First-principles data

Y2AlCr2F15(11-20) surface (R-3c) by r2SCAN → CO adsorption energy E_ads from the exchange-correlation functional used in this trial -0.95 eV
Nb5Ge3C(10-10) surface (P63/mcm) by r2SCAN+rVV10 → CO adsorption energy E_ads from the exchange-correlation functional used in this trial -2.30 eV
KBe6I13(02-21) surface (R-3) by r2SCAN+rVV10 → CO adsorption energy E_ads from the exchange-correlation functional used in this trial -0.80 eV, CO bond distance in the adsorbed state 1.127 angstrom